[r2SCAN+rVV10] potassium hexafluoroosmate(V) (KOsF6) (R-3): formation energy per atom = -2.43 eV per atom